Simulation summary

Q: What does r2SCAN give for MgOsSi (space group P4/nmm, No. 129)?
A: The formation energy is -0.32 eV/atom.

Task: estimate the r2SCAN result for RbTlTeO₃ (space group Pmn2₁, No. 31).
Answer: volume 22.8 Å³/atom

Task: estimate the r²SCAN+rVV10 result for Tl₃AsTe₃ (space group P1, No. 1) (remark: without LO-TO splitting).
Answer: highest zone-center phonon 201 cm-1

Task: estimate the linear response in PBEsol result for BaPd2P2 (space group P4/mmm).
Answer: electron-phonon coupling λ 0.36